DFT results

[LDA on r²SCAN+rVV10 geometries] shorted MIM capacitor with a wurtzite Al0.67Sc0.33N(0001) dielectric and Al(111) electrodes, 8 cation planes thick, ordered alloy with zigzag chains of the rarer cation, fcc Al strained to fit the film, abrupt single-domain model, polarized from bottom to top, with one N vacancy in the outermost layer at the bottom interface, one per 55 Å², neutral cell (remark: not checked against measurements; an electrode reconstructed): vacancy creation energy referred to N2 at 0 K, with no correction = 3.65 eV
[LDA on r²SCAN+rVV10 geometries] shorted MIM capacitor with a wurtzite Al0.67Sc0.33N(0001) dielectric and Mo(110) electrodes, 8 cation planes thick, ordered alloy with zigzag chains of the rarer cation, bcc Mo strained to fit the film, abrupt single-domain model, polarized from bottom to top, with one N vacancy in the layer of cation plane 4 from the bottom, one per 83 Å², neutral cell (remark: not checked against measurements): vacancy creation energy referred to N2 at 0 K, with no correction = 4.76 eV